Computed values

* LaGa3O3 (No. 2): r²SCAN calculated band gap 0.00 eV
* FeAuSe2 (Ibam): r2SCAN+rVV10 calculated band gap 0.00 eV
* Ni3ZrO5 (No. 63): r2SCAN+U calculated band gap 2.81 eV
* Bi2NiHfO6 (No. 14): r2SCAN+U+rVV10 calculated band gap 1.81 eV
* Li6Mg7HfP8 (No. 216): r2SCANh calculated band gap 2.46 eV
* Ba2Sn (No. 62): r²SCAN calculated band gap 0.25 eV
* K3MoN3 (No. 63): SCAN calculated band gap 1.59 eV
* Rb3K11(Se3)(PO4)4 (No. 1): HSE06 calculated band gap 1.95 eV
* Cu2RuO3 (P1): r²SCAN calculated band gap 0.00 eV
* Ti4GeN2 (No. 63): r²SCAN calculated band gap 0.00 eV
* Rh4O3 (P2/c): r²SCAN calculated band gap 0.00 eV
* Ca2Pd2O5 (Pnma): r²SCAN calculated band gap 1.27 eV
* TbInZrS5 (No. 62), spin-unpolarized: r2SCAN+rVV10 (remark: 4f levels left out) calculated band gap 0.90 eV
* CuTaF8 (No. 4): r2SCAN+rVV10 calculated band gap 1.94 eV
* Cs2S2 (Immm): HSE06 calculated band gap 2.70 eV
* AsSe2 (No. 4): G0W0 with spin-orbit coupling calculated band gap 1.19 eV
* Cu2Mn3GaO8 (No. 96): r2SCAN+rVV10 calculated band gap 0.51 eV
* NaCa2CuS3 (No. 160): r²SCAN calculated band gap 1.57 eV
* SrPbHf2O6 (No. 146): r²SCAN calculated band gap 3.87 eV
* ClF5 (Pnma): HSE06 calculated band gap 5.61 eV
* Ni2GeTe5 (P21/m): r2SCAN+rVV10 calculated band gap 0.00 eV
* CuGa3O5 (No. 11): r²SCAN calculated band gap 1.44 eV
* K3CuSb2 (No. 15): HSE06 calculated band gap 1.05 eV
* Cu2RuO6 (No. 11): r²SCAN calculated band gap 0.00 eV